DFT results

At the r²SCAN level, the 10 non-hydroxyl O atoms (those within 4 Å of the defect) at interstitial H (charge +1; as a hydroxyl; nearest metals Ga at 2.4 Å, Ga at 2.5 Å, Zn at 2.9 Å, Zn at 3.1 Å and Ga at 3.2 Å) in low-density amorphous structure of InGaZnO4 at 5.24 grams per cubic centimetre (remark: not checked against measurements; a learned potential made the glass; without the cell's charged background, about 0.2 eV higher per unit of positive charge) shows a mean initial-state O 1s core-level shift (CLS) in binding energy vs. the same atoms without the defect of 0.06 eV.